{"compound": "BaPdTe", "space_group": "F-43m", "method": "MS1", "ΔEf [eV per atom]": -1.0}
{"compound": "OSbTe", "space_group": "I4/mmm", "method": "DFT-HSE06", "ΔEf [eV per atom]": -0.4}
{"compound": "Ba4MgTe5", "space_group": "R-3m", "method": "mBEEF", "ΔEf [eV per atom]": -1.8}
{"compound": "ordered LaTe0.5S0.5", "space_group": "R3m", "method": "DFT-HSE06", "remark": "doubtful: it includes the strain energy of another functional's geometry", "ΔEf [eV per atom]": -2.1}
{"compound": "ordered Cs1.5Rb0.5AuP", "space_group": "Pm", "method": "DFT-PBEsol", "ΔEf [eV per atom]": -0.5}
{"compound": "Ba6S3Se5Zr", "space_group": "Fmm2", "method": "r²SCAN+D3(BJ)-ATM", "remark": "doubtful: it includes the strain energy of another functional's geometry", "ΔEf [eV per atom]": -2.3}
{"compound": "Pt2CuGa", "space_group": "I4/mmm", "method": "optB86b-vdW", "remark": "doubtful: it includes the strain energy of another functional's geometry", "ΔEf [eV per atom]": -0.5}
{"compound": "CuNiRu2", "space_group": "R-3m", "method": "r²SCAN+rVV10", "remark": "doubtful: it includes the strain energy of another functional's geometry", "ΔEf [eV per atom]": 0.3}